According to r2SCAN + spin-orbit coupling, Sr3Ga2O6 (I4/mmm) has a undoped conductivity over relaxation time (a, 900 K) of 0.00014 ×10¹⁸ per Ω m s and a undoped conductivity over relaxation time (c, 900 K) of 2.4e-05 ×10¹⁸ per Ω m s.